Calculated properties

LaYCu₂ (Amm2, No. 38) by r2SCAN => permittivity at 633 nm (ε1) -7.7, permittivity at 633 nm (ε2) 12
Fe₇GaN₂ (Fm3̄m, No. 225) by r2SCAN => permittivity at 633 nm (ε1) 2.5, permittivity at 633 nm (ε2) 15
Cu₂AuGe (Pnma, No. 62) by r2SCAN => permittivity at 633 nm (ε1) -12, permittivity at 633 nm (ε2) 21
Y₂Au₄Ga₃Al (P4̄m2, No. 115) by r2SCAN => permittivity at 633 nm (ε1) -4.8, permittivity at 633 nm (ε2) 12
Sc₃Rh₄Ga (R3̄m, No. 166) by r2SCAN => permittivity at 633 nm (ε1) -2.6, permittivity at 633 nm (ε2) 13
YPd₁₅Bi₄ (P4/mmm, No. 123) by r2SCAN => permittivity at 633 nm (ε1) -5.2, permittivity at 633 nm (ε2) 34
BaZrZnAs₃ (P2₁/m, No. 11) by r2SCAN+rVV10 => permittivity at 633 nm (ε1) 3.0, permittivity at 633 nm (ε2) 8.8
YSc₂Pd₉ (P4/mmm, No. 123) by r2SCAN => permittivity at 633 nm (ε1) 23, permittivity at 633 nm (ε2) 19
Sc₃Cu₂Cd (P4/mmm, No. 123) by r2SCAN => permittivity at 633 nm (ε1) -1.6, permittivity at 633 nm (ε2) 10
PdCu4Al2 (I4/mmm) by r2SCAN => permittivity at 633 nm (ε1) -13, permittivity at 633 nm (ε2) 6.9
Nb₄Pd₄Pt₃ (C2/m, No. 12) by r2SCAN => permittivity at 633 nm (ε1) -0.92, permittivity at 633 nm (ε2) 22
Ni5SnTe2 (I4/mmm) by r2SCAN+rVV10 => permittivity at 633 nm (ε1) -9.4, permittivity at 633 nm (ε2) 19